DFT results

| Formula | System | Theory | Remark | Result |
|---|---|---|---|---|
| Ru on the Si site at the Σ11 (113)[1-10] symmetric tilt grain boundary in fluorite CoSi2 | 1 solute atom per 0.94 nm² | r²SCAN | not checked against measurements; the host has moments that may be an artifact; the fracture surfaces are metastable | free-surface minus interface segregation energy per solute atom (Rice-Wang, negative = embrittling), with the most stable site on either fracture surface -0.49 eV; areal change in separation energy caused by the solute, for the most favorable site on either fracture surface -0.08 J m⁻²; E_seg^FS (substitutional in bulk CoSi2 → lowest-energy site on either fracture surface, negative = bound) -1.49 eV |
| Ru-for-Al substitution at the (101)[010] symmetric tilt grain boundary in the θ phase CuAl2 | 1 solute atom per 0.92 nm² | GGA-PBEsol | not checked against measurements; a lower structure of the clean boundary exists | free-surface minus interface segregation energy per solute atom (Rice-Wang, negative = embrittling), with the solute at its as-cleaved surface site 0.73 eV |
| boron at the Σ13 (431)[-111] symmetric tilt boundary of body-centered cubic Mo | 1 solute atom per 1.01 nm² | r²SCAN | only its sign was checked against measurements | free-surface minus interface segregation energy per solute atom (Rice-Wang, negative = embrittling), with the most stable site on either fracture surface 0.32 eV; areal change in separation energy caused by the solute, for the most favorable site on either fracture surface 0.05 J m⁻² |
| Cl substituting for Al at the metastable form of the coincidence interface of Al-terminated θ-CuAl2(001) with Ta-terminated WC-type TaN(0001) | one solute per 1.08 nm² of interface, lattice-matched at 3:15 surface cells with a 15° twist, mismatch strain of 0.1% and -3.7% taken up by TaN | r²SCAN | this method missed its lab check; an idealized interface, with no sites tried inside the TaN; the clean interface may be only metastable; the fracture surfaces are metastable; the host has moments that may be an artifact; the conductor would break within itself first | free-surface minus interface segregation energy per solute atom (Rice-Wang, negative = embrittling), with the solute on the TaN fracture surface -4.35 eV; change in interfacial work of separation ΔW_sep per area, solute on the TaN side after fracture -0.65 J m⁻² |
| interfacial Mn at coincident Cu(111)/Ti(0001) | interfacial solute density of one atom per 0.66 nm², 4:3 surface cells in coincidence at 30°, titanium layer strained by -0.6% and -0.6% | r²SCAN | this method missed its lab check; an idealized interface, with no sites tried inside the Ti; the conductor would break within itself first | Δ(2γ_int) per solute atom in the Rice-Wang model, solute on the Ti fracture surface (negative = embrittling) 0.28 eV; Δ(2γ_int), solute on the Ti fracture surface 0.07 J m⁻² |
| sigma-5 (310)[001] symmetric tilt grain boundary in fcc Ir with O impurity | 1 solute atom per 0.94 nm² | RPBE | only its sign in r2SCAN was checked against measurements | free-surface minus interface segregation energy per solute atom (Rice-Wang, negative = embrittling), with the most stable site on either fracture surface -2.90 eV |
| Sn_Al at the Σ5 (310)[001] STGB of CsCl-type RuAl | 1 solute atom per 0.84 nm² | RPBE | not checked against measurements | free-surface minus interface segregation energy per solute atom (Rice-Wang, negative = embrittling), with the solute at its as-cleaved surface site -0.83 eV |
| Al at the coincidence interface of Rh(111) with Ti-terminated TiN(111) | one solute atom per 1.00 nm², matched at 16:13 surface cells, rotated by 13.9°, TiN strained by -0.4% and -0.4% | r²SCAN | this method missed its lab check; an idealized interface, with no sites tried inside the TiN; the conductor would break within itself first | Δ(2γ_int) per solute atom in the Rice-Wang model, solute on the Rh fracture surface (negative = embrittling) -0.33 eV; Δ(2γ_int), solute on the Rh fracture surface -0.05 J m⁻² |
| Cu on the Si sublattice at the Σ5 (310)[001] symmetric tilt GB of NiSi2 with the fluorite structure | 1 solute atom per 0.92 nm² | RPBE | not checked against measurements; the fracture surfaces are metastable; the cut leaves faces that lie above the crystal's plain ones | free-surface minus interface segregation energy per solute atom (Rice-Wang, negative = embrittling), with the solute at its as-cleaved surface site 0.87 eV |
| B interstitial at the (211) twin boundary of C11b-type MoSi2 | 1 solute atom per 0.85 nm² | r²SCAN | not checked against measurements | free-surface minus interface segregation energy per solute atom (Rice-Wang, negative = embrittling), with the solute at its as-cleaved surface site -0.38 eV; change in the Griffith work of interfacial separation due to the solute (solute left at the site where cleavage finds it) -0.07 J m⁻²; EFS^seg (interstitial site in bulk MoSi2, solute unmoved by the cleavage, negative = binding) -1.60 eV |
| W at the coincidence-site-lattice interface Ru(0001)/bcc Ta(110) | interfacial solute density of one atom per 0.76 nm², 6:5 surface cells in coincidence at 19.5°, tantalum layer strained by 0.2% and -1.8% | r²SCAN | this method missed its lab check; an idealized interface, with no sites tried inside the Ta; the conductor would break within itself first | Δ(2γ_int) per solute atom in the Rice-Wang model, solute on the Ru fracture surface (negative = embrittling) -0.29 eV; Δ(2γ_int), solute on the Ru fracture surface -0.06 J m⁻² |
| carbon at the coherent interface between copper (111) and bilayer hexagonal BN | one solute per 0.66 nm² of interface, lattice-matched at 1:1 surface cells with a 0° twist, mismatch strain of 0.7% and 0.7% taken up by BN | rev-vdW-DF2 | the same calculation in r2SCAN missed its lab check; an idealized interface, with no sites tried inside the BN | Δ(2γ_int) per solute atom in the Rice-Wang model, solute on the Cu fracture surface (negative = embrittling) -0.01 eV |
| Cu at the Σ3 symmetric tilt boundary with (111) boundary plane and [1-10] tilt axis in fcc Al | 1 solute atom per 0.83 nm² | GGA-PBEsol | only its sign in r2SCAN was checked against measurements | free-surface minus interface segregation energy per solute atom (Rice-Wang, negative = embrittling), with the solute at its as-cleaved surface site 0.11 eV |
| Cu(111)/double-layer graphene coincidence interface containing Zn | a single solute atom per 0.66 nm², 12:13 in-plane cell ratio, misoriented by 16.1°, graphene strained -1.5%/-1.5% | RPBE+D4 | the same calculation in r2SCAN missed its lab check; an idealized interface, with no sites tried inside the graphene | Δ(2γ_int) per solute atom in the Rice-Wang model, solute on the Cu fracture surface (negative = embrittling) -0.10 eV |
| Zr at the Σ3 symmetric tilt boundary with (112) boundary plane and [1-10] tilt axis in fcc Cu | 1 solute atom per 0.63 nm² | GGA-PBEsol | only its sign in r2SCAN was checked against measurements | free-surface minus interface segregation energy per solute atom (Rice-Wang, negative = embrittling), with the most stable site on either fracture surface 0.24 eV |
| S in place of Ni at the NiAl(110) / 3C-SiC(111) (Si-terminated) coincidence interface | one solute per 1.16 nm² of interface, lattice-matched at 10:14 surface cells with a 10.9° twist, mismatch strain of 1.4% and -0.6% taken up by SiC | r²SCAN | this method missed its lab check; an idealized interface, with no sites tried inside the SiC | free-surface minus interface segregation energy per solute atom (Rice-Wang, negative = embrittling), with the solute on the NiAl fracture surface -1.08 eV; change in interfacial work of separation ΔW_sep per area, solute on the NiAl side after fracture -0.15 J m⁻² |